Calculated properties

TPSS run on InSb5Te9 in P3m1, neutral vacancy on the tellurium sublattice (VTe) (site 5 of 9), vs. pure elements, 45 atoms/cell (remark: doubtful: it includes the strain energy of another functional's geometry) finished: ΔE_f = 1.33 eV
PBEsol run on Sr2Ca2Mg in I4/mmm, (110) surface, 5.9 Å film finished: computed band gap = 0.00 eV
HSE12s+SOC run on Rb2LiRhBr6 in P-3m1, (10-10) surface, 6.3 Å film (remark: doubtful: it includes the strain energy of another functional's geometry) finished: γ_surf = 0.09 J/m²
r²SCAN run on MgSc5Ir4 in P4/mmm, (101) surface plane, 12.3-Å-thick slab finished: N(E) within ~0.2 eV of E_F = 0.496 states/eV per atom
HSE06 run on ordered Mg0.5Cd0.5S0.25Te0.75 in Cm, (010) surface plane, 11.1-Å-thick slab finished: electron affinity (EA) = 3.45 eV
HISS run on InSbSe3 in Cmc2_1, 2D slab, layer count 1 finished: ionization potential (IP) = 5.65 eV
r²SCAN run on ordered FeSc2Si0.5Ge1.5 in Cm finished: volume = 17.3 Å³/atom
HSE06 run on Ag3Bi3ZrS8 in R-3m finished: length of lattice vector a = 7.955 Å, lattice constant c = 19.14 Å, theoretical density = 6.165 g/cm^3, mean nearest-neighbour distance = 2.696 Å, average distance from Ag to its 6 nearest neighbors = 2.793 Å
PBEsol run on Pd6CdGa in P-6m2 finished: volume = 15.0 Å³/atom
HSE06 run on BaTiNiAs2, (100)-oriented slab, ca. 12 Å thick, outermost titanium exchanged for zirconium finished: largest local magnetic moment (spin contribution) = 0.843 μ_B
HSE06 run on Y3ScO6 in R-3, phosphorus dopant on an oxygen site (PO) (site 2 of 2), 1/24 substitution finished: computed largest eigenvalue gap in the neighborhood of the Fermi level = 2.593 eV, computed highest occupied to lowest unoccupied eigenvalue gap = 1.565 eV, net spin magnetization integrated over the cell = 1 μ_B, largest local magnetic moment (spin contribution) = 0.521 μ_B
rev-vdW-DF2 run on cubic yttrium(III) oxide in Ia-3, tin dopant on an yttrium site (SnY) (site 1 of 2), 1/16 substitution finished: net spin magnetization integrated over the cell = 0.925 μ_B, largest local magnetic moment (spin contribution) = 0.291 μ_B
HSE06 run on LiCrGe2O6 in C2/c, (001) surface plane, 10.2-Å-thick slab finished: electron affinity (EA) = 4.29 eV
SOGGA run on Sc2SiS in Cmcm, neutral vacancy on the scandium sublattice (VSc) (7-fold site), vs. pure elements, 32 atoms/cell (remark: doubtful: it includes the strain energy of another functional's geometry) finished: ΔE_f = 3.25 eV
mBEEF run on Mg2IrCu3 in R-3m finished: N(E) within ~0.4 eV of E_F = 0.417 states/eV per atom
PBEsol run on Y3Fe8Ni in R-3m, neutral vacancy on the yttrium sublattice (VY) (16-fold site), supercell size: 36 atoms finished: average outward breathing displacement of the defect's nearest neighbours = -0.028 Å, maximum atomic displacement in the host lattice = 0.391 Å